Simulation summary

triclinic Zn7Ga3 (space group P-1); r²SCAN; dip position in the reflection spectrum: 650 nm; reflectance at the dip minimum: 75 %
tetragonal Mo5CrGa2 (space group P-4m2); r²SCAN; dip position in the reflection spectrum: 400 nm; reflectance at the dip minimum: 56 %
orthorhombic Sr5CaZn6 (space group Cmmm); r²SCAN; dip position in the reflection spectrum: 690 nm; reflectance at the dip minimum: 56 %
rhombohedral Ni3Zn4 (space group R-3m); r²SCAN; dip position in the reflection spectrum: 470 nm; reflectance at the dip minimum: 42 %
trigonal InTi3S6 (space group P-3m1); r²SCAN+rVV10; dip position in the reflection spectrum: 400 nm; reflectance at the dip minimum: 27 %
LaY3Bi4 (space group Cmmm); r²SCAN+rVV10; dip position in the reflection spectrum: 490 nm; reflectance at the dip minimum: 40 %
B19 WIr (space group Pmma); r²SCAN; dip position in the reflection spectrum: 630 nm; reflectance at the dip minimum: 47 %
tetragonal Ti4NiZn (space group P4/mmm); r²SCAN; dip position in the reflection spectrum: 420 nm; reflectance at the dip minimum: 44 %
rhombohedral Hf2AsS2 (space group R-3m); r²SCAN+rVV10; dip position in the reflection spectrum: 520 nm; reflectance at the dip minimum: 23 %
cubic ScPdAgGa (space group F-43m); r²SCAN; dip position in the reflection spectrum: 480 nm; reflectance at the dip minimum: 33 %
cubic MnNiRuSn (space group F-43m); r²SCAN; dip position in the reflection spectrum: 420 nm; reflectance at the dip minimum: 40 %
orthorhombic Y3RuRh2 (space group Cmmm); r²SCAN; dip position in the reflection spectrum: 420 nm; reflectance at the dip minimum: 35 %